Computed values

| compound | symmetry | system | method | remark | result |
|---|---|---|---|---|---|
| CoMn | R-3m | (10-10)-oriented surface, slab thickness = 4.9 Å | GGA-PBEsol | doubtful | mean nearest-neighbour (NN) spacing 2.327 Å; distance between the top and bottom atomic planes of the slab 3.990 Å; smallest interatomic separation 2.302 Å |
| VCr2O6 | P42/mnm | (001) surface, 8.6 Å film | GGA-PBEsol | - | mean nearest-neighbour (NN) spacing 1.793 Å; distance between the top and bottom atomic planes of the slab 7.145 Å; smallest interatomic separation 1.770 Å |
| In2Al2N3As | Cm | (010)-oriented surface, slab thickness = 7.0 Å | GGA-PBEsol | - | mean nearest-neighbour (NN) spacing 1.987 Å; distance between the top and bottom atomic planes of the slab 6.923 Å; smallest interatomic separation 1.789 Å |
| IrMoO5 | Amm2 | (010)-oriented surface, slab thickness = 3.9 Å | GGA-PBE | - | mean nearest-neighbour (NN) spacing 1.865 Å; distance between the top and bottom atomic planes of the slab 3.286 Å; smallest interatomic separation 1.791 Å |
| InAl2BSb4 | R3m | (11-20)-oriented surface, slab thickness = 4.2 Å | LDA | - | mean nearest-neighbour (NN) spacing 2.456 Å; distance between the top and bottom atomic planes of the slab 3.011 Å; smallest interatomic separation 2.164 Å |
| copper(II) selenide | F-43m | (110)-oriented surface, slab thickness = 5.7 Å | GGA-PBEsol | - | mean nearest-neighbour (NN) spacing 2.299 Å; distance between the top and bottom atomic planes of the slab 4.204 Å; smallest interatomic separation 2.277 Å |
| ordered Nb0.5Ta0.5C | P4/mmm | (110)-oriented surface, slab thickness = 4.4 Å | GGA-PBEsol | - | mean nearest-neighbour (NN) spacing 2.130 Å; distance between the top and bottom atomic planes of the slab 2.260 Å; smallest interatomic separation 2.117 Å |
| HfNbC2 | P-6m2 | (11-20) surface, 9.6 Å film | GGA-PBE | - | mean nearest-neighbour (NN) spacing 2.188 Å; distance between the top and bottom atomic planes of the slab 8.060 Å; smallest interatomic separation 2.078 Å |
| MnZnBr4 | P2/m | two-dimensional structure, 1L nanosheet | rev-vdW-DF2 | - | mean nearest-neighbour (NN) spacing 2.647 Å; z_max − z_min of the atomic positions 3.029 Å; a 3.786 Å; b 6.585 Å |
| ordered SnS0.5Se1.5 | P-3m1 | two-dimensional structure, thickness of 2 layers | PBE+D3(BJ) | - | mean nearest-neighbour (NN) spacing 2.671 Å; z_max − z_min of the atomic positions 9.191 Å; avg. interlayer spacing 5.976 Å |
| δ-WN | P-6m2 | (11-20) surface, 7.1 Å film | GGA-PBEsol | - | mean nearest-neighbour (NN) spacing 2.124 Å; distance between the top and bottom atomic planes of the slab 5.551 Å; smallest interatomic separation 2.085 Å |
| geikielite (magnesium titanate) | - | (11-20)-oriented surface, slab thickness = 10.2 Å | GGA-PBE | - | mean nearest-neighbour (NN) spacing 1.894 Å; distance between the top and bottom atomic planes of the slab 9.593 Å; smallest interatomic separation 1.747 Å |